Calculated properties

Crystal	Space group	Method	Volume [Å³/atom]
monoclinic P$_{2}$O$_{2}$F$_{4}$	Cm	r2SCAN+D4	15.2